With PET-OMat-S+D3(BJ) (machine-learned potential), we obtain for ordered Cd0.625Hg0.375S (space group P3m1, no. 156) (ε_biax = +1.6% in the (11-20) plane) an average volume per atom of 25.8 Å^3/atom.

With r²SCAN+rVV10, we obtain for GeNi2Si3Zr3 (space group Cm, no. 8) an average volume per atom of 15.5 Å^3/atom.

With r2SCAN, we obtain for FeCo6Ge (space group P-6m2) an average volume per atom of 11.2 Å^3/atom.

With rev-vdW-DF2, we obtain for ordered Cd0.375Hg0.625O (space group P1, no. 1) (pressurized to 2 GPa) an average volume per atom of 14.6 Å^3/atom.

With MACE-MPA-0+D3(BJ) (machine-learned potential), we obtain for C2H2N2O (space group Pnma, no. 62) (pressurized to 3 GPa) an average volume per atom of 10.1 Å^3/atom.

With HSE06, we obtain for Pd4AuCuSn4 (space group Pm) (+3.6% uniaxial strain along [010]) an average volume per atom of 19.1 Å^3/atom.

Calculations on Co4GaY4 (space group C2/m, no. 12) with PBEsol yield an average volume per atom of 18.3 Å^3/atom.

With CHGNet 0.3.0 (machine-learned potential), we obtain for RuGaCl6 (space group R-3) (-3% biaxial strain in the (0001) plane) an average volume per atom of 21.2 Å^3/atom.